compound	symmetry	system	theory	result
ordered Ba0.5Ca0.5TiO3	P4/mmm	+0.5% (001) biaxial strain	DFT (PBEsol)	strain perpendicular to the (001) plane -0.303 %
Bi2CdS4	-	two-dimensional (2D) nanosheet	DFT (PBEsol)	E_vac − E_CBM 5.13 eV
ordered Ta0.5Nb0.5C	P-6m2	-	PET-OMAD-S (machine-learned potential)	lowest Γ-point phonon frequency excluding acoustic modes (imaginary reported as negative) 173.5 1/cm
Cu2In2Se3S	C2	+0.8% uniaxial strain along [010]	DFT (PBE)	unit-cell parameter a 12.96 Å; lattice constant b 5.831 Å; lattice parameter c 5.772 Å; ρ_calc 5.317 g cm⁻³; mean distance to the closest neighbouring atom 2.417 Å; minimum first-shell coordination distance d_min of Cu 2.291 Å